Calculated properties

BaSrTi2O6 (Amm2), at 4 GPa; r2SCAN; calculated band gap 2.32 eV [expt.: Ba0.5Sr0.5TiO3 (alloy, Pm-3m): optical gap 3.2 eV (film, spin-coated at 8000 rpm on Si(100), annealed 850 C, reflectance Tauc plot)]
ordered Sc₀.₇₅Al₀.₂₅N (Pm3̄m); RPBE; calculated band gap 0.52 eV